Calculated properties

Sc4N (C2/m, No. 12) by DFT (r2SCAN) -> formation energy from the elements -0.86 eV/atom
CaV4CoInSi (Cmcm, No. 63) by DFT (r2SCAN) -> formation energy from the elements -0.39 eV/atom